DFT results

CoIrZr4 [I422]
functional: r2SCAN
states at the Fermi level: 0.93 per eV per atom

KO8Os2 [P-1]
functional: r2SCAN+rVV10
states at the Fermi level: 0.35 per eV per atom